formula  system  method  remark  result
sandwich of m-phase HfO2(010) between tungsten (110) slabs (oxygen content raised by 5.6 atoms per nm²)  Hf atom (bonded to 6 O at 2.03 to 2.17 Å; 2.0 Å from the defect's centre; 2.8 Å into the monoclinic HfO2(010) from the electrode's outer plane) at an O vacancy (1.8 Å into the monoclinic HfO2(010) from the electrode's outer plane) in a stack  LAK ΔSCF on r2SCAN geometries  atoms' shifts narrowly missed their lab check; one small model of the interface; without the defect, a final state screened by an electron from the metal, up to 1 eV under the poorly screened one; a final state screened by an electron from the metal, up to 1 eV under the poorly screened one; the frozen core made Hf's shifts 21% too large in test molecules  Hf 4f chemical shift relative to the same atom in the absence of the defect -0.82 eV
Zr at the Σ3 symmetric tilt boundary with (112) boundary plane and [1-10] tilt axis in fcc Al  area per solute atom of 0.78 nm²  r²SCAN  only its sign was checked against measurements; may depend on the cell's size  free-surface minus interface segregation energy per solute atom (Rice-Wang, negative = embrittling), with the most stable site on either fracture surface 0.69 eV; ΔW_sep (solute at its lowest-energy fracture-surface site) 0.14 J/m2
am-SiO2 with a surface concentration of 4.1 Si-CH3 moieties per nm²  Cl atom (bonded to Ta; Cl-Ta 2.25 Å) of intact adsorbed TaCl5, adsorption density 0.69 nm⁻²  PBEsol ΔSCF on r2SCAN+rVV10 geometries  not checked against measurements; one small patch, and a learned potential made the glass  core-level Cl 2p3/2 binding-energy shift relative to Cl bonded to Ta in gaseous TaCl5, a mean over 5 such atoms -1.14 eV
amorphous InGaZnO4 of low density (4.75 g/cm³)  O atom (neighbours Zn at 1.91 Å (which has 3 O), In at 2.10 Å (5 O), In at 2.10 Å (4 O); 2.87 Å from the defect) at an O vacancy (charge 0; the missing O was bonded to 2 In, 1 Ga and 1 Zn; nearest metals Zn at 1.8 Å, Ga at 1.9 Å, In at 2.6 Å, In at 2.6 Å and Ga at 3.3 Å), 1 eV broadening, energy scale calibrated to ZnO's measured peak  r2SCAN with a full core hole  such values missed their lab check; a learned potential made the glass  leading-edge position of the O K-edge XAS at σ_abs = 0.25 Mb 531.40 eV; O K-edge XAS intensity-weighted average energy (IWAE, 528–548 eV) 538.47 eV; O K-edge NEXAFS peak position (1st of 4) 532.7 eV; E_peak (O K-edge XAS, 2nd of 4 peaks) 536.5 eV; energy of the 3rd of 4 absorption maxima at the oxygen K edge 539.7 eV; O K-edge XANES peak energy (peak 4 of 4) 544.5 eV
hydroxylated α-Al2O3(0001) surface with 15.3 bridging OH groups per nm²  C atom (bonded to 3 C; 3.0 Å above the adsorbate-free surface's top heavy atom) of intact adsorbed Mg(EtCp)2, adsorption density 0.73 nm⁻²  HSE06 ΔSCF on r2SCAN+rVV10 geometries  not checked against measurements; partly dissociated, with a bond stretched by over 18%  core-level C 1s binding-energy shift (relative to C bonded to 3 C and Mg in gaseous Mg(EtCp)2) -2.86 eV
hydroxyl-terminated β-Ga2O3(010), 5.8 terminal OH and 5.8 bridging OH per nm²  reaction O-SnCl3* + H2O → O-SnCl2(OH)* + HCl (co-reactant's ligand exchange; following O-H* + SnCl4 → O-SnCl3* + HCl; the grafted Sn is bonded to one O and two OH of the surface), 1.37 nm² supercell  r2SCAN+rVV10  not checked against measurements  E_ads of the unreacted molecule (negative = bound) -0.93 eV; reaction energy from separated reactants to separated products 0.56 eV; overall reaction energy at the best site found, separated reactants to separated products 0.32 eV
*SiHBr → *SiH + *Br on Mo5Si3(110) (Si-terminated)  -  r2SCAN+rVV10//rev-vdW-DF2  not checked against measurements  reaction energy E_rxn, non-interacting separate adsorbates -0.55 eV
bare β-Si3N4(0001)  reaction H2O → OH* + H* (dissociative adsorption), cell area 1.50 nm²  r2SCAN+rVV10  -  vacuum-referenced highest occupied level of the unreacted slab -6.21 eV; E_LUMO − E_vac of the slab before reaction -3.34 eV